ordered Hg0.6Zn0.4Te (F222), As_Te (site 2 of 3), 1 of 15 replaced; MACE-MPA-0 (machine-learned potential); substitution energy 0.7 eV
ordered AuBr0.5I0.5 (Cmme), Zn_Au (6-fold site), 1 of 16 replaced; r2SCAN+D3(BJ) (remark: doubtful); substitution energy 0.1 eV
YNi2Zn3 (P6/mmm), Lu_Y, 1 of 6 replaced; r2SCAN+SOC; substitution energy 0.1 eV
Ti5Si3 (P63/mcm), Pb substituting for Ti (8-fold site), 1 in 30; optPBE-vdW (remark: doubtful: it includes the strain energy of another functional's geometry); substitution energy 4.4 eV
AgSn2As3 (Cc), C_As (site 1 of 3), 1 of 18 replaced; r2SCAN; substitution energy 2.7 eV
2H-CrS2 (P6_3/mmc), Al_Cr, 1 of 8 replaced; rVV10; substitution energy 2.0 eV
Ba2AgZn3Sb4 (C222), Sn_Sb (site 1 of 3), 1 of 12 replaced; PET-OMAD-S (machine-learned potential) (remark: doubtful); substitution energy 0.1 eV
zinc blende GaAs, Na_Ga, 1 of 16 replaced; PET-OMat-S (machine-learned potential); substitution energy 1.8 eV
SnGeSi4 (I-4m2), Sb_Sn, 1 of 5 replaced; HSE06 (remark: doubtful: it includes the strain energy of another functional's geometry); substitution energy 0.7 eV
HfPt4In (P2_1/m), Ir_Pt (next to 3 Hf, 1 In and 8 Pt), 1 of 16 replaced; HSE06 (remark: doubtful: it includes the strain energy of another functional's geometry); substitution energy 0.9 eV
Ta8Nb2C5 (P-1), Mn substituting for Ta (site 1 of 4), 1 in 16; r2SCAN; substitution energy 1.6 eV
Zr3GeN2 (P63/mmc), Nb substituting for Zr (3-fold site), 1 in 18; PET-OMat-S (machine-learned potential); substitution energy 1.0 eV